Cu6CrO8 in Fm-3m by a test of r2SCAN+U's magnetic order (no splitting calculated) (remark: not an altermagnet) → average altermagnetic spin splitting (HSE06) 0.000 eV
YZr4N4 in I4/m, #87 by r2SCAN, at 300 K with vibrations → mean atomic volume at T = 300 K (r²SCAN, lattice vibrations included) 14.13 Å³ per atom
ullmannite-type IrSbSe, carriers: electrons by HSE06 with spin-orbit coupling where it matters, over all directions → average electron effective mass 1.44 m_e
Ca2ZrO4 in Pbam, #55 by G0W0 from r2SCAN → minimum direct band gap Eg (G0W0 on r2SCAN) 6.24 eV, G₀W₀/r²SCAN gap difference Eg(direct) − Eg(fundamental) 0.00 eV
B19 MoPt by DFT (r2SCAN) → calculated VBM–CBM gap 0.00 eV
CrVW2O8 in C2/m, #12 by r2SCAN+U → atomic volume 10.8 Å³ per atom
YTaN2 in Pnma, #62, (1 0 2) surface plane by DFT (r2SCAN) → specific surface energy 2.14 J m-2
BeAlH5 in P21 by DFT (r2SCAN) (remark: the crystal is unstable) → energy cost of H2 loss 0.12 eV per molecule
Mg2ZnAs2 in P3m1, #156 by DFT (r2SCAN) → ion-clamped dielectric constant (r²SCAN) 10.82
Y2Rh12Ge7 in P-6, #174 by DFT (r2SCAN) → atomic volume 15.6 Å³ per atom
Mg3Al2Se6 in R-3m, #166 by derived from diffusion Monte Carlo on cohesion (with LDA's fixed nodes) and from the RPA on formation and cohesion (on r2SCAN's orbitals) → RPA underestimate of E_coh 0.23 eV/atom
α-Al4SiC4, (20-21) surface plane by DFT (r2SCAN) (remark: may be polar) → specific surface energy 2.07 J m-2